DFT results

Mg4Se3Te in Cm, -1% uniaxial strain along [010] by DFT (PBEsol) -> energy relative to the unstrained structure 0.355 meV per atom, stress along the uniaxial loading direction (positive for tension) -0.395 GPa
trigonal Ac2O3 in P-3m1, no. 164, at p = 4 GPa by HSE06 hybrid DFT -> computed energy gap 5.14 eV
orthorhombic MnRh in Pmma, no. 51 by r2SCAN meta-GGA (remark: not the ground state; doubtful) -> minimum optical phonon frequency ω_min at the Γ point (imaginary modes negative) 124.8 cm-1
trigonal Cu2ZrAs2 in P-3m1, no. 164 by r2SCAN meta-GGA -> minimum optical phonon frequency ω_min at the Γ point (imaginary modes negative) 81.31 cm-1
trigonal AlB2N3 in P3m1, no. 156, biaxial ε∥ = +1%, (11-20) plane by r2SCAN meta-GGA -> energy relative to the unstrained structure 3.065 meV per atom, average in-plane stress (tensile positive) 6.945 GPa
rhombohedral La2SrSnO6 in R-3, no. 148 by DFT (PBEsol) -> formation energy -2.87 eV/atom
Y6In3PN2 in C2/m by PET-OMat-S (machine-learned potential) -> formation energy -1.04 eV/atom
tetragonal Y2SeOF2 in P4mm, no. 99 by r2SCAN meta-GGA -> volume per atom 16.0 Å³ per atom
hexagonal AgNiP in P-6m2, no. 187 by r2SCAN meta-GGA -> electronic density of states near the Fermi level (within about 0.2 eV) 0.662 states/eV per atom, Fermi-surface average of vF 4.577 10⁵ m/s
tetragonal Ag2ZnSe4 in I41/a, no. 88 by r2SCAN meta-GGA (remark: without LO-TO splitting) -> highest Γ-point phonon frequency 235 cm-1
monoclinic PdPt3Ag2S6 in C2/m, no. 12 by r2SCAN meta-GGA (remark: doubtful) -> directional harmonic mean hole mass ⟨1/mh*⟩⁻¹ 0.754 m_0
tetragonal Ba2AgPO6 in I4/m, no. 87 by SevenNet-l3i5 (machine-learned potential) (remark: doubtful: it relaxed to a cell whose proportions differ from the given one's by over 8%; without LO-TO splitting) -> highest Γ-point phonon frequency 673 cm-1
rhombohedral Ba2TlIO6 in R-3, no. 148 by MS-PBEl -> volume per atom 17.8 Å³ per atom
LaCrO4 in I41/a by vdW-DF2 -> magnetization M 0.17 μB per atom
rhombohedral CGa4Cl6O in R3m, no. 160 by RS-DDH -> computed Eg (direct) 4.597 eV
monoclinic ordered Mg0.25Cd0.25Zn0.5S0.75Se0.25 in Cm, no. 8 by DFT-LDA -> mean high-frequency relative permittivity 5.985, zero-frequency electronic refractive index (directional average) 2.446